Computed values

formula & system & theory & remark & E(+6/+5) − E$_V$, with E$_V$ of amorphous InGaZnO$_4$ [eV] \\
\hline
C on O's site near the interface of amorphous SiO2 on amorphous InGaZnO4 & 6.7 Å into the amorphous InGaZnO4 from interface 2 & HISS & one site in one model; one charge is only metastable; includes a wider rearrangement of the stack; an unsure charge correction; its depth differs with its charge; the same calculation in HSE06 missed its lab check & 5.46 \\